Calculated properties

DFT-r2SCAN run on AlTa15 in Pm-3m finished: magnetic moment per atom = 0.0 μB/atom
DFT-r2SCAN run on Heusler AlAu2Sc finished: magnetic moment per atom = 0.0 μB/atom
DFT-r2SCAN run on CrSiV6 in Pm-3, (100) surface plane finished: surface energy = 2.6 J m-2
DFT (LDA) run on B20 CoSi in P213, (210) surface, no spin finished: surface energy = 2.6 J m-2
r2SCAN+rVV10 run on bixbyite indium(III) oxide in Ia-3, without spin polarization finished: formation enthalpy = -1.9 eV atom⁻¹; vs expt.: In2O3 (cubic, Ia-3): formation enthalpy = -925.79 kJ/mol (298.15 K)
vdW-DF3-opt2 run on Ba2Ga in Pnma finished: density = 4.35 g/cc, signed distance to the hull of all other phases (positive above) = 56 meV atom⁻¹, DOS at EF = 1.44 per eV per atom
DFT-HSE06 run on clinopyroxene CaCoGe2O6 finished: magnetic moment per atom = 0.0 μB/atom
DFT-r2SCAN run on Ge3Zr in Cmcm finished: incompressibility = 108 GPa
DFT-HSE06 run on NaBa16Ag7Sc8O32 in I4/mmm finished: theoretical energy gap including spin-orbit interaction = 3.07 eV
DFT-r2SCAN run on G-phase Mg6Ni16Si7 finished: formation enthalpy = -0.5 eV atom⁻¹
the study of adsorption in BEEF-vdW (on RPBE's structures) run on B6Co21Ti2 in Fm-3m, (111) surface plane finished: standard deviation of the oxygen adsorption energy over the BEEF-vdW ensemble = 0.21 eV
DFT-r2SCAN run on MoNi9Zn2 in P4/mmm (remark: the magnetic order is undecided) finished: magnetic moment per atom = 0.0 μB/atom